Computed values

## Rh(CH2CHCH2)(CO)2* + O* → Rh(CO)2* + CH2CH(CH2)O* on Rh(211)
harmonic transition-state theory on rev-vdW-DF2 results
remark: this method missed its lab check on barriers; a lower path, on which other bonds change too, may exist
log10 of the forward rate constant in s⁻¹ at 200 °C, per site at unit coverages: -12.8
log10 of the forward rate constant in s⁻¹ at 300 °C, per site at unit coverages: -8.4
log10 of the forward rate constant in s⁻¹ at 400 °C, per site at unit coverages: -5.3
log10 of the reverse reaction rate per site in s⁻¹ at unit coverages and 300 °C: 1.6

## cleavage of CH3 from Si(CH3)3(OC(CF3)(CHC(CF3)(O))) to form Si(CH3)2(OC(CF3)(CHC(CF3)(O))) on Ru(0001) (reactant and both products adsorbed)
harmonic transition-state theory on rev-vdW-DF2 results
remark: this method missed its lab check on barriers
log10 of the rate constant of the forward reaction in s⁻¹ at 200 °C: 3.6
log10 of the rate constant of the forward reaction in s⁻¹ at 300 °C: 5.1
log10 of the rate constant of the forward reaction in s⁻¹ at 400 °C: 6.2
log10 of the reverse reaction rate per site in s⁻¹ at unit coverages and 300 °C: -0.1
log10 of the reactive sticking probability at 300 °C: 0.0

## SiFI2* → SiI2* + F* on the Si-terminated Mo3Si(110) surface
harmonic transition-state theory on optB88-vdW//rev-vdW-DF2 results
remark: the same calculation in rev-vdW-DF2 missed its lab check on barriers
log10 of the rate constant of the forward reaction in s⁻¹ at 200 °C: 1.2
log10 of the rate constant of the forward reaction in s⁻¹ at 300 °C: 3.2
log10 of the rate constant of the forward reaction in s⁻¹ at 400 °C: 4.6
log10 of the reverse reaction rate per site in s⁻¹ at unit coverages and 300 °C: 5.9

## the reaction Al(Me-amd)(CH3)2* → Al(Me-amd)(CH3)* + CH3* on Al-terminated RuAl(100), Me-amd: N,N'-dimethylacetamidinate
harmonic transition-state theory on RPBE//rev-vdW-DF2 results
log10 of the rate constant of the forward reaction in s⁻¹ at 200 °C: 9.8
log10 of the rate constant of the forward reaction in s⁻¹ at 300 °C: 11.0
log10 of the rate constant of the forward reaction in s⁻¹ at 400 °C: 11.7
log10 of the reverse reaction rate per site in s⁻¹ at unit coverages and 300 °C: 6.9
log10 of the reactive sticking probability at 300 °C: -12.4

## CH3CO* → CH3* + CO* over Ni-terminated δ-Ni2Si (100) (b < a < c)
harmonic transition-state theory on rev-vdW-DF2 results
remark: this method missed its lab check on barriers
log10 of the rate constant of the forward reaction in s⁻¹ at 200 °C: 4.2
log10 of the rate constant of the forward reaction in s⁻¹ at 300 °C: 5.9
log10 of the rate constant of the forward reaction in s⁻¹ at 400 °C: 7.0
log10 of the reverse reaction rate per site in s⁻¹ at unit coverages and 300 °C: 1.0

## formation of Mo(HCl)(NH)Cl4* from Mo(NH2)Cl5* on the Mo/N-terminated (001) surface of β-Mo2N
harmonic transition-state theory on r2SCAN+rVV10//rev-vdW-DF2 results
remark: the same calculation in rev-vdW-DF2 missed its lab check on barriers; may include the slab's own magnetism; only an estimate, as no saddle converged; further bonds break past the saddle
log10 of the rate constant of the forward reaction in s⁻¹ at 200 °C: -1.6
log10 of the rate constant of the forward reaction in s⁻¹ at 300 °C: 1.1
log10 of the rate constant of the forward reaction in s⁻¹ at 400 °C: 3.0
300 °C reverse rate constant, log10(k/s⁻¹): 4.3

## reaction HF* → F* + H* on Mo/Si-terminated tetragonal MoSi2(110)
harmonic transition-state theory on r2SCAN+rVV10//rev-vdW-DF2 results
remark: the same calculation in rev-vdW-DF2 missed its lab check on barriers
log10 of the rate constant of the forward reaction in s⁻¹ at 200 °C: 8.7
log10 of the rate constant of the forward reaction in s⁻¹ at 300 °C: 9.3
log10 of the rate constant of the forward reaction in s⁻¹ at 400 °C: 9.7
log10 of the reverse reaction rate per site in s⁻¹ at unit coverages and 300 °C: 1.2
log10 of the reactive sticking probability at 300 °C: -1.4

## dissociation of adsorbed CH2N into adsorbed CH2 and N on Ni(111)
harmonic transition-state theory on rev-vdW-DF2 results
remark: this method missed its lab check on barriers
log10 of the rate constant of the forward reaction in s⁻¹ at 200 °C: -1.4
log10 of the rate constant of the forward reaction in s⁻¹ at 300 °C: 1.1
log10 of the rate constant of the forward reaction in s⁻¹ at 400 °C: 2.9
log10 of the reverse reaction rate per site in s⁻¹ at unit coverages and 300 °C: 3.1